First-principles data

Compound; Symmetry; Functional; Remark; Lowest optical phonon frequency at Γ (imaginary shown as negative) [cm^-1]
TiWB2; Pmc21, no. 26; PBEsol; -; 164.4
Ba3Ag2Zn4; C2/m, no. 12; PET-OMAD-S (machine-learned potential); -; 46.36
YPt2Cu; I4/mmm, no. 139; PBEsol; -; 97.91
La2PdCuGe2; P-6m2, no. 187; PET-OMat-S (machine-learned potential); -; -34.54
Sc3Rh4Cu; R-3m, no. 166; PET-OMat-S (machine-learned potential); -; 92.75
Ti3Fe2Al; P4/mmm, no. 123; EAM (force field); doubtful: it relaxed to a cell whose proportions differ from the given one's by over 8%; 101.9
RbK2SnSb3; Cm; SevenNet-l3i5 (machine-learned potential); -; 33.31
Sc2Ir3Ga; P-3m1, no. 164; PET-MAD-S 1.6 (machine-learned potential); -; 65.74